First-principles data

## Na3LiCl4 in Pm-3m
rSCAN results
remark: doubtful: it includes the strain energy of another functional's geometry
ΔH_mix relative to NaCl (Fm-3m) and LiCl (Fm-3m): 23.93 meV per atom